DFT results

MACE-MPA-0 (machine-learned potential) run on Ca2Ni (Cmcm, no. 63), (001) slab, 7.9 Å thin film finished: surface energy = 0.56 J/m2